Simulation summary

PtSnS₂Se₂, atomically thin sheet by r2SCAN meta-GGA => me* 0.47 mₑ
MnFeNi6 in Cmmm by RPBE => magnetic moment per atom 1.25 μB per atom